LaSeO (I4/mmm) by PET-OMAD-S+D3(BJ) (machine-learned potential) → compression modulus 56 GPa
NbAu2Ga intermetallic (Cmmm) by vdW-DF-C09 → DOS within ~0.4 eV of E_F 0.549 states/eV per atom